Calculated properties

[r2SCAN molecular dynamics] disilicon dinitride oxide, struck O lattice atom, sinoite structure, c < b < a, PKA bonded to 2 Si, 200-atom supercell, 0 K, recoil along [-0.39 1 -0.21], 48° from the direction to a bonded neighbor, impact parameter 0.6 Å with the N atom 2.6 Å ahead, single trajectory, PKA energy 22.6 eV: elapsed time t at peak PE = 45.6 fs, recoil atom displacement at peak potential energy = 4.17 angstrom, minimum N–N pair separation r_min attained in the simulation box = 2.44 angstrom, closest approach between any nitrogen atom and any oxygen atom in the cell = 1.71 angstrom, closest approach between any nitrogen atom and any silicon atom in the cell = 1.53 angstrom, minimum O–O pair separation r_min attained in the simulation box = 1.74 angstrom